We ran r²SCAN on rhombohedral CaHOF (R3m, No. 160) and found that its lowest q = 0 optical phonon frequency ν_opt (minus sign if imaginary) is 244.4 cm⁻¹, its mean clamped-ion dielectric constant is 2.174, its directionally averaged long-wavelength refractive index is 1.474 and its birefringence n_∥ − n_⊥ relative to the optic axis is -0.055.
We ran GAM on trigonal ordered GaAs0.5Sb0.5 (P3m1, No. 156) (P = 6 GPa) and found that its lowest q = 0 optical phonon frequency ν_opt (minus sign if imaginary) is 31.19 cm⁻¹.
We ran PBEsol on tetragonal WRu2Ni (P4/mmm, No. 123) (under uniaxial strain of -2% in the [001] direction) and found that its lowest q = 0 optical phonon frequency ν_opt (minus sign if imaginary) is 124.2 cm⁻¹.
We ran rev-vdW-DF2 on orthorhombic Nb3Cu (Cmmm, No. 65) and found that its lowest q = 0 optical phonon frequency ν_opt (minus sign if imaginary) is 87.13 cm⁻¹.